Crystal, Symmetry, System, Theory, Remark, Result
PdGeTe, "F-43m, No. 216", -, DFT-PBEsol, -, unit-cell parameter a 6.359 Å; mass density 7.922 g/cc; average distance from each atom to its closest neighbor 2.753 Å
strontium hexafluorogermanate, "R-3m, No. 166", -, TASK, -, electron effective mass 0.78 m0
Cs2AgTaSe4, "Fddd, No. 70", "+2% uniaxial strain along [010], other dimensions held", DFT-r2SCAN, without LO-TO splitting, highest-frequency Γ mode without LO–TO splitting 281 cm⁻¹
AgCu5, "P4/mmm, No. 123", "+1.5% uniaxial strain along [110], other dimensions held", DFT-r2SCAN, -, density of electronic states g(E) within roughly 0.2 eV on either side of the Fermi level 0.292 states/eV per atom; elastic strain energy 1.860 meV/atom; uniaxial stress (tension positive) 2.925 GPa
LaBiO2Te, "I4mm, No. 107", -, DFT-PBEsol, -, mass density 8.168 g/cc; average distance from each atom to its closest neighbor 2.563 Å; unit-cell parameter a 4.038 Å; length of lattice vector c 12.66 Å; average Bi-site bond length (4 nearest neighbors) 2.329 Å
Cd3SSeTe, "P3m1, No. 156", -, PET-OMat-S (machine-learned potential), without LO-TO splitting, highest-frequency Γ mode without LO–TO splitting 253 cm⁻¹
MoSTe, "R3m, No. 160", "+2% biaxial strain in the (0001) plane, other dimensions held", PET-OMAD-S+D3(BJ) (machine-learned potential), -, elastic strain energy 12.80 meV/atom; mean in-plane stress σ∥ (positive = tensile) 5.116 GPa
BaSr3O4, Cmmm, -, PBEsol+D3(BJ), -, formation energy per atom -2.90 eV/atom
CdZn4S3Te2, "R3m, No. 160", "+1.5% biaxial strain in the (11-20) plane, other dimensions held", HISS, -, computed electronic band gap 1.53 eV
LaNi2As2, "Fmmm, No. 69", -, r2SCAN+rVV10, -, cell volume per atom 17.0 Å³/atom
Na2PbBr4, Cmmm, -, DFT (LDA), -, computed electronic band gap 2.99 eV
CdN6, "C2, No. 5", -, DFT-r2SCAN, -, static k value 8.3